Calculated properties

When the recoil ejection of HfCl from the surface of chlorinated monoclinic HfO$_2$($\bar{1}$11) with 2.3 terminal and 6.9 bridging Cl per nm² (E$_{kick}$ = 22.87 eV away from the surface along its normal, on HfCl as a whole incl. bridging ligands, single run, 4 Hf-O, 2 Hf-Cl and 2 Cl-Hf anchoring bonds, Hf 2.16 Å below the topmost atom, 1.31 nm² cell, 0 K, fragment tracked as kicked atoms with attached ligands, dissociated ones removed) is calculated with r2SCAN molecular dynamics (remark: may be off, as the trajectory didn't conserve energy well), the greatest force pulling the departing fragment back is 8.97 eV/Å and the rise of the departing fragment at the greatest force is 3.03 Å.